First-principles data

Compound  Theory  Remark  Forward activation barrier from the adsorbed reactant [eV]  TS energy vs. gas-phase reactant [eV]
on-surface step C6H6* → CHCHCHCHCHCH* at Ir(100)  rev-vdW-DF2  this method missed its lab check  1.53  -1.58